According to MACE-MPA-0 (machine-learned potential), V4CN3 (space group P3m1, no. 156) (-2.25% [11-20] uniaxial strain, lateral dimensions fixed) (remark: doubtful: it relaxed to a cell whose proportions differ from the given one's by over 8%) has a strain energy per atom of 3.687 meV atom⁻¹ and a uniaxial stress (tension positive) of -4.942 GPa. According to Stillinger-Weber (force field), HgZnSSe (space group P3m1, no. 156) (under biaxial strain of -4.5% in the (0001) plane, other dimensions fixed) has a strain energy per atom of 46.98 meV atom⁻¹ and a half-trace of the in-plane stress tensor (compression negative) of -7.519 GPa. According to GGA-PBE, CdZnIn4O8 (space group F-43m, no. 216) (under uniaxial strain of -0.75% in the [001] direction) has a strain energy per atom of 0.276 meV atom⁻¹ and a uniaxial stress (tension positive) of -0.725 GPa. At the r2SCAN meta-GGA level, PbCd5S2Se4 (space group Cm) (+1.5% uniaxial strain along [010]) shows a strain energy per atom of 0.707 meV atom⁻¹ and a uniaxial stress (tension positive) of 0.575 GPa. At the Stillinger-Weber (force field) level, Cd5S4Se (space group R3m, no. 160) (biaxial ε∥ = -1.6%, (10-10) plane) shows a strain energy per atom of 5.329 meV atom⁻¹ and a half-trace of the in-plane stress tensor (compression negative) of -2.137 GPa. According to MACE-MPA-0 (machine-learned potential), AgNi2Al (space group P3m1) (-3.6% biaxial strain in the (10-10) plane) has a strain energy per atom of 24.38 meV atom⁻¹ and a half-trace of the in-plane stress tensor (compression negative) of -8.196 GPa. According to r2SCAN meta-GGA, Pb2SnSeTe2 (space group Cm, no. 8) (biaxial ε∥ = -2.25%, (100) plane) has a strain energy per atom of 5.489 meV atom⁻¹ and a half-trace of the in-plane stress tensor (compression negative) of -1.188 GPa. According to PET-OMAD-S (machine-learned potential), TaMoN2 (space group Imm2) (-2.4% uniaxial strain along [010]) has a strain energy per atom of 10.10 meV atom⁻¹ and a uniaxial stress (tension positive) of -13.07 GPa. At the PET-MAD-S 1.6 (machine-learned potential) level, tetragonal CsPbI3 (biaxial ε∥ = -1.5%, (001) plane) shows a strain energy per atom of 2.244 meV atom⁻¹ and a half-trace of the in-plane stress tensor (compression negative) of -0.505 GPa. According to PET-OMat-S (machine-learned potential), TaNbO5 (space group Pmn21, no. 31) (biaxial ε∥ = -3%, (001) plane) has a strain energy per atom of 22.25 meV atom⁻¹ and a half-trace of the in-plane stress tensor (compression negative) of -8.850 GPa. At the rev-vdW-DF2 level, Ge4S2SeTe (space group Pm, no. 6) (under uniaxial strain of +1% in the [100] direction) shows a strain energy per atom of 0.186 meV atom⁻¹ and a uniaxial stress (tension positive) of 0.212 GPa. At the PET-OMat-S (machine-learned potential) level, TiBi2AlO6 (space group R-3) (+1.2% biaxial strain in the (0001) plane) shows a strain energy per atom of 3.249 meV atom⁻¹ and a half-trace of the in-plane stress tensor (compression negative) of 3.623 GPa.